- LiNbO3-type ZnGeO3, (0001) biaxial strain, ε = +1%: PBE+D3 mean electron effective mass 0.18 electron masses
- Y2In2AlN5 [R-3m], +3% biaxial strain in the (0001) plane: PBE hole mass (harmonic mean over directions) 0.676 m_e
- ordered GaP0.5Sb0.5 [R3m, no. 160], using the In2PSb cell parameters: r2SCAN density of states within about 0.2 eV of the Fermi level 0.077 states/eV per atom
- ScTeCl, two-dimensional (2D) nanosheet, uniaxially strained in-plane by +3.6%, normal to a shortest lattice vector, remaining dimensions unchanged: HSE06 electron affinity 4.46 eV
- PbO [Fm-3m, no. 225]: vdW-DF-cx (remark: doubtful: the reference from which the result counts may be unsound) energy relative to the Cmce structure 77.28 meV/atom
- GeSi2O6 [C2, no. 5], (100) biaxial strain, ε = +1.5%: LDA calculated band gap 4.12 eV
- TiGeC2 [P6_3mc, no. 186], (0001) biaxial strain, ε = +0.8%: LDA strain normal to the (0001) plane -0.449 %
- PbTe, two-dimensional (2D) nanosheet, using the SnTe cell parameters: LDA ionization potential 4.46 eV
- GeSb2Te4, two-dimensional (2D) nanosheet: PBEsol calculated smallest direct gap 0.564 eV
- ordered W0.5Mo0.5O3 [Pm, no. 6], +2.25% shear, axes [100] and [010]: HSE06@PBE calculated band gap 2.96 eV
- ordered Sn0.5Si0.5O2 [P2, no. 3]: r2SCAN calculated band gap 2.84 eV
- ordered NiSi0.5Ge0.5 [Pmc2_1, no. 26]: SevenNet-0 (machine-learned potential) shear modulus (Hill average) 35.44 GPa, Young's modulus (Hill average) 98.48 GPa
- rock-salt CaSe: PBEsol volume 25.4 Å³ per atom
- ordered Hf0.75Zr0.25O2 [Pmm2, no. 25], (010) biaxial strain, ε = +3%: PBEsol (remark: doubtful) mean electron effective mass 1.03 electron masses
- NiWMoAl [F-43m]: PBE calculated band gap 0.00 eV
- AgCuI2 [P3m1, no. 156]: PET-OMAD-S (machine-learned potential) volume 29.7 Å³ per atom
- Ge2BiSb3S8 [Cm, no. 8]: GLLB-SC mean electron effective mass 0.36 electron masses
- KLaTi2O6 [P4/mmm, no. 123]: PBEsol lowest optical phonon at the zone centre (negative if imaginary) 30.06 cm⁻¹, mean electronic relative permittivity 6.465, long-wavelength refractive index (mean over directions) 2.543, birefringence (extraordinary less ordinary index) 0.006
- YScO3 [Pm-3m]: PBE formation energy -3.07 eV per atom
- Pd3Cu3Sn2 [R-3m, no. 166], pressure: 8 GPa: PET-MAD-S 1.6 (machine-learned potential) volume 14.2 Å³ per atom
- In2Ga2SSe3 [P3m1], +2.4% biaxial strain in the (0001) plane, other dimensions held: PBE+D3(BJ) mean distance to the nearest neighbour 2.559 Å, shortest distance from S to its first shell of neighbours 2.454 Å, longest distance from S to its first shell of neighbours 2.454 Å
- ordered KCl0.5Br0.5 [R-3m, no. 166], (0001) biaxial strain, ε = -1%: vdW-DF2 (remark: without LO-TO splitting) highest zone-center phonon frequency 154 cm⁻¹
- PbTi2GeO6 [P4mm, no. 99]: r2SCAN mean electron effective mass 1.10 electron masses
- HfSn3S8 [P2/m, no. 10], (001) in-plane biaxial strain of +1%, no out-of-plane cell relaxation: PET-OMAD-S+D3(BJ) (machine-learned potential) energy relative to the unstrained cell 2.141 meV/atom, mean in-plane stress, positive in tension 1.603 GPa